Simulation summary

DFT (PBEsol) gives Pb substituting for Si (5-fold site) in Mg5Si3 [I4/mcm] (16.7% Pb) a cell parameter a of 6.895 Å, a c of 13.53 Å, a mean shortest interatomic distance from the doping site of 2.652 Å and a ΔV/V (per-atom volumes) of 4.836 %.

r2SCAN+rVV10 gives a neutral N vacancy (site 1 of 3) in Sc3In2Al3N8 [P2/m] (32-atom cell, from the pure elements) an E<sub>form</sub> of 4.95 eV.

HSE06 hybrid DFT predicts that the (001) surface of Co3Si [Cmcm] (3.6 Å film) has an electron work function of 4.60 eV.

r2SCAN meta-GGA gives In substituting for Al (site 2 of 2) in D022 NbAl3 [I4/mmm] (3.7% In) a cell parameter a of 3.846 Å, a c of 8.622 Å, an average nearest-neighbor distance at the 12-coordinate dopant site of 2.879 Å and a ΔV/V (per-atom volumes) of 1.131 %.

DFT (PBEsol) gives rhombohedral CuLuO<sub>2</sub> [No. 166] an average volume per atom of 14.3 Å³ per atom.

HSE06 hybrid DFT predicts that rhombohedral Br<sub>3</sub>InSn(11-20) surface [No. 161] (4.0 Å film) has an EA of 2.52 eV.

HSE06 hybrid DFT predicts that monoclinic F<sub>8</sub>GeSr<sub>2</sub> [No. 12] has a calculated bandgap of 7.68 eV.

r2SCAN meta-GGA predicts that rhombohedral F<sub>6</sub>PdSn [No. 166] has an average volume per atom of 13.0 Å³ per atom.

r2SCAN meta-GGA predicts that a neutral Ga vacancy (site 4 of 6) in InGa6As7 [R3m] (42-atom cell) has a calculated maximum bandgap in the neighbourhood of the Fermi energy of 0.220 eV.

HSE06 hybrid DFT predicts that orthorhombic Hf<sub>2</sub>MoN<sub>2</sub>Ti(010) surface [No. 38] (14.9 Å film) has a calculated bandgap of 0.00 eV.

DFT (PBEsol) gives orthorhombic Ag<sub>4</sub>Au<sub>3</sub> [No. 71] a DOS within ~0.2 eV of E<sub>F</sub> of 0.267 states/eV per atom, a polycrystalline shear modulus in the Voigt-Reuss-Hill approximation of 35.10 GPa, an isotropic Young's modulus in the Voigt–Reuss–Hill (VRH) scheme of 97.32 GPa, a Voigt-Reuss-Hill Poisson ratio ν<sub>VRH</sub> of 0.387, a longitudinal sound velocity v<sub>l</sub> (polycrystalline) of 3.620 km s⁻¹ and a transverse acoustic velocity v<sub>T</sub> in polycrystalline form of 1.557 km s⁻¹.

LDA+U gives Ta<sub>Os</sub> in monoclinic Br<sub>4</sub>F<sub>2</sub>OsRb<sub>2</sub> [No. 12] (1 in 4) (remark: doubtful: the moment doesn't fit the electron count, so bands are partly filled on this k-mesh) a total magnetic moment per cell of 6.134 μB and a largest atomic spin magnetic moment of 1.330 μB.

vdW-DF predicts that tetragonal Au<sub>3</sub>InSb<sub>2</sub> [No. 139] has a calculated bandgap of 0.00 eV.

vdW-DF-cx predicts that Ba6Ca2Ru4O17Cl [C2/m] has a DOS within ~0.4 eV of E<sub>F</sub> of 0.595 states/eV per atom.

LC-ωPBE predicts that monoclinic ordered Fr<sub>2</sub>MgSe<sub>1.5</sub>S<sub>0.5</sub> [No. 8] has a calculated bandgap of 7.45 eV.

r2SCAN meta-GGA predicts that Ge4C [P-1] has a DOS within ~0.4 eV of E<sub>F</sub> of 0.055 states/eV per atom.

r2SCAN meta-GGA predicts that Au substituting for Cu in Pd2CuAs [Fm-3m] (1 in 8) has a DOS within ~0.4 eV of E<sub>F</sub> of 0.393 states/eV per atom.

r2SCAN+D3(BJ)-ATM gives rhombohedral ordered In<sub>0.2</sub>Al<sub>0.8</sub>As<sub>0.2</sub>Sb<sub>0.8</sub> [No. 160] an average volume per atom of 28.8 Å³ per atom.

DFT (PBEsol) gives orthorhombic Co<sub>21</sub>Ni<sub>2</sub>Pt [No. 71] a total magnetic moment per atom of 1.49 Bohr magnetons per atom.

r2SCAN meta-GGA gives monoclinic Au<sub>5</sub>Zn<sub>2</sub>(100) surface [No. 15] (12.7 Å film) an average distance from each atom to its closest neighbor of 2.622 Å, a separation of the film's two opposite outermost atomic planes of 11.63 Å and a shortest nearest-neighbor distance of 2.573 Å.

r2SCAN+rVV10+SOC gives Zr substituting for Y in Y2IrNi [Fm-3m] (1 in 16) a DOS within ~0.4 eV of E<sub>F</sub> of 0.554 states/eV per atom.

HSE06 hybrid DFT predicts that tetragonal AlGaHf(100) surface [No. 129] (9.6 Å film) has a DOS within ~0.2 eV of E<sub>F</sub> of 0.453 states/eV per atom.

HSE06 hybrid DFT predicts that Al substituting for Ga in Ca3Cu4Ga4 [I-42m] (1 in 12) has a DOS within ~0.4 eV of E<sub>F</sub> of 0.382 states/eV per atom.

r2SCAN+D3(BJ) predicts that an isolated sheet of monoclinic InSSb [No. 12] (2 layers) has a harmonic mean of the directional hole effective masses of 1.020 m₀.